Simulation summary

Within r2SCAN meta-GGA, Cu4InTi in #216 is found to have an average Bader charge of Ti of 1.32 e, an average Bader charge of Cu of -0.36 e and an average Bader charge of In of 0.10 e.
CdClF6P in #1 was studied in r2SCAN+rVV10, where its fluorine 2p occupation number per atom equals 5.6 and its occupied F 2p band center relative to the valence band maximum equals -4.04 eV.
Within r2SCAN+U shifted to the HSE06 gap, AgCa2Ni2O12V3 in #142 is found to have a n(E ⊥ c) at 589 nm of 2.18 and a refractive index at 589 nm for light polarized along c of 2.17.
SrAs2S4 in P1 was studied in r2SCAN+rVV10 shifted to the HSE06 gap, where its long-wavelength refractive index equals 2.60, its high-frequency dielectric constant equals 6.78, its n(589 nm) equals 2.98, its double refraction at long wavelengths equals 0.396, its birefringence at 589 nm equals 0.775 and its direct absorption onset at α = 1 μm⁻¹ equals 2.19 eV.
Within r2SCAN meta-GGA, Au2Mg3Zn9 in #71 is found to have an Au 5d projected DOS at the Fermi level (states/eV per Au atom) of 0.056 and a Zn 3d projected DOS at the Fermi level (states/eV per Zn atom) of 0.006.
Ni6Ti2Zr in #2 was studied in r2SCAN meta-GGA, where its DOS(EF) equals 0.61 per eV per atom.
As7La2Ru12 in #174 was studied in r2SCAN meta-GGA, where its lanthanum 5d occupation number per atom equals 2.3, its La 5d-band center vs. EF (occupied states) equals -2.79 eV, its lanthanum 4f occupation number per atom equals 0.2, its La 4f-band center vs. EF (occupied states) equals -1.67 eV, its ruthenium 4d occupation number per atom equals 7.3 and its Ru 4d-band center vs. EF (occupied states) equals -2.39 eV.
Within r2SCAN meta-GGA, Al6Fe5Ni in #65 is found to have an average Bader charge of Fe of -1.24 e, an average Bader charge of Ni of -1.63 e and an average Bader charge of Al of 1.30 e.
Within HSE06 hybrid DFT, DyF6NaRb2 in #225 (remark: 4f levels left out) is found to have a calculated minimum direct energy gap of 8.81 eV.
Ag2Cl8KMn in #2 was studied in r2SCAN+U+rVV10, where its me* equals 1.40 m₀.
Cs3O8P2Pm in #164 was studied in r2SCAN meta-GGA, where its E_f equals -2.76 eV per atom.
Within r2SCAN meta-GGA, Al8Hf3Y in #160 is found to have a nearest-neighbour Al–Al distance of 2.63 Å, a shortest Hf–Al bond length of 3.06 Å and a shortest Y–Al bond length of 3.12 Å.